Calculated properties

Crystal & Space group & Case & Theory & Remark & Result \\
\hline
Br–Pt pair (neutral atoms, isolated) & - & lowest-energy electronic solution found, interaction potential in units of the bare nucleus–nucleus Coulomb energy & scalar-relativistic r2SCAN & not checked against measurements & screening function (0.8 Å apart) 0.0118; screening function (0.9 Å apart) 0.00814; screening function (1 Å apart) 0.00559 \\
amorphous TiSi$_2$O$_6$ network & - & reaction Ti-O + H2O → Ti-OH + H-O of one molecule with one Ti-O bond, attack at Ti with 5 O nearest neighbors, breaking a typical 1.8 Å bond to O, which has 1 Si and 1 Ti as neighbors and a bond angle of 123° & r2SCAN on r2SCAN+rVV10 geometries & barely checked against measurements; a learned potential made the glass; probably about 0.2 eV too low, to judge by coupled cluster on molecules; the search is unsure in glasses with a metal; the attacked bond doesn't fully break; a higher saddle may lie on the way & transition-state energy (relative to the free gas and the empty glass) 0.67 eV \\
gas-phase dissociative ionization e⁻ + Ga(O)Me → GaO + CH3⁺ + 2 e⁻ & - & - & r2SCAN-D4//ωB97X-D3(BJ) & not checked against measurements & thermochemical threshold energy at 0 K 12.88 eV \\
α-quartz SiO$_2$ & P3$_2$21 & substitutional chromium on the silicon site (CrSi), charge -2, spin 2, about C2 symmetry, nucleus: Cr with 4 O at 1.97 to 1.98 Å, part of the defect and with the most spin & HSE06 & transition-metal guests' couplings missed their lab check; the orbital term is left out, and may be large & isotropic ⁵³Cr hyperfine coupling a 21.6 MHz; axial ⁵³Cr hyperfine coupling b (A∥ = a + 2b) -5.00 MHz \\
InGaZnO$_4$ & P2/m & tin-lithium pair (SnIn–LiZn), cation-ordered cell, minimum-energy defect configuration for every charge state & HSEsol & the pair may not be bound; the supercell may bias an open shell's anisotropy; not checked against measurements & slope of the formation energy with tensile biaxial strain in the (001) plane (charge +2, Fermi level at the valence band top) 154 meV/%; slope of the formation energy with tensile strain under uniaxial stress along [100] (charge +2, Fermi level at the valence band top) 24 meV/% \\
P42/nmc tetragonal modification of ZrO$_2$ & - & polar-phase (111) in-plane lattice, ε$_∥$ = -3%, this phase in its lowest-energy epitaxial orientation & HSE06 on r2SCAN+rVV10 geometries & not checked against measurements; the tetragonal cell is distorted, and is tetragonal only on average & highest filled level relative to the polar Pca21 film's (aligned at the anions) -0.27 eV; lowest empty level relative to the polar Pca21 film's (aligned at the anions) 0.00 eV \\
the L12 Al3Sc(111) / 8.1 O atoms per nm² / L12 Al3Sc(111) junction & - & listed from the bottom up, close-packed rows parallel, the two leads aligned & PBEsol & the same calculation in r2SCAN missed its lab check; an idealized interface; a lower structure may exist & work of separation (at the weakest cut) 1.49 J/m² \\
amorphous mixed oxide of indium, gallium and zinc in the atomic proportions 1:3:6 & - & In atom (neighbours O at 2.03, 2.08, 2.19, 2.46, 2.48 and 2.50 Å; nearest metal Ga at 3.16 Å), non-defective cell, melt-quench realization 4 & r2SCAN & not checked against measurements; a learned potential made the glass & initial-state In 1s binding-energy shift (relative to its element's mean in the defect-free film) 0.45 eV \\
adsorbate-free Mo(110) & - & Cl atom (bonded to 3 Mo of the surface) of reacted SiMe3Cl (split into C3H9Si (on Mo) and Cl (on Mo)), adsorbed at an areal density of 0.89/nm² & r2SCAN+rVV10 & other products may be lower & shortest bond length Cl-Mo (to the surface) 2.51 Å; longest bond length Cl-Mo (to the surface) 2.58 Å; height above the adsorbate-free surface's top heavy atom 1.9 Å \\
Ru & P6$_3$/mmc & free-standing 0.47 nm thick (10-10) film, slab of 4 atomic layers cleaved to leave Ru 0.78 Å above the underlying plane on each face & RPBE on rescaled r2SCAN geometries & this method missed its lab check on elements' work functions & work function 4.72 eV \\
otherwise H-covered Si(001)-2×1 & - & band of the bend of GeH bonded to Ge and Si (the lower in wavenumber of 2 such; one mode per cell) at the reacting site after the step GeH3* → GeH* + H2(g) (at the two atoms of one dimer (Ge-GeH3 and Ge-H)), 2.4 nm² cell & PBEsol & the product may have lower forms & harmonic wavenumber 473 cm-1 \\
Li$_2$CuP & P6$_3$/mmc & r2SCAN-optimized geometry & PBEsol & - & product ρλ of resistivity and mean free path (constant mean free path, along a) 30.8 ×10⁻¹⁶ Ω m²; product ρλ of resistivity and mean free path (constant mean free path, along c) 101 ×10⁻¹⁶ Ω m²; product ρλ of resistivity and mean free path (constant mean free path, from the conductivity's mean over directions) 40.1 ×10⁻¹⁶ Ω m² \\
bare TiN(100) surface & - & bis(ethylcyclopentadienyl)ruthenium adsorbed on a full inhibitor layer of thiophene (bound by thiophene → C4H3S* + ½ H2; 3.9 per nm²), 1.78 nm² of surface per supercell & rev-vdW-DF2//r2SCAN+rVV10 & not checked against measurements & molecular adsorption energy (negative if bound) -0.80 eV \\
zinc-blende InP & F-43m & indium vacancy (VIn), charge -2, spin 1/2, about C3v symmetry, nucleus: P with 3 In at 2.51 to 2.53 Å, 4.0 Å from the atom with the most spin, mean of 3 alike & HSE06 & the isotropic part lacks core polarization & principal ³¹P hyperfine value (smallest in size) 36.0 MHz; principal ³¹P hyperfine value (middle in size) 36.3 MHz; principal ³¹P hyperfine value (largest in size) 51.4 MHz \\
Sr-doped tetragonal (P42/nmc) Hf$_{0.5}$Zr$_{0.5}$O$_2$ with Sr on 3.12% of cation sites and compensating vacancies on 1.56% of O sites & - & in-plane cell vectors of the polar phase's (001) plane scaled by -2% biaxial strain, own orientation of lowest energy, one special quasi-random Zr$_{16}$Hf$_{15}$SrO$_{63}$ cell & r2SCAN+rVV10 & - & volume per cation site 33.24 Å³; mean in-plane stress (positive if tensile) -4.0 GPa \\
aluminum–scandium co-doped tetragonal Hf$_{0.5}$Zr$_{0.5}$O$_2$ (P42/nmc), on 6.25% and 6.25% of cation sites respectively, with 3.12% of O sites vacant as compensation & - & fully relaxed, single Hf$_{14}$Zr$_{14}$Al$_2$Sc$_2$O$_{62}$ SQS & LDA & not checked against measurements; the tetragonal cell is distorted, and is tetragonal only on average & shortest edge of the pseudocubic cell 5.014 Å; middle edge of the pseudocubic cell 5.030 Å; longest edge of the pseudocubic cell 5.083 Å \\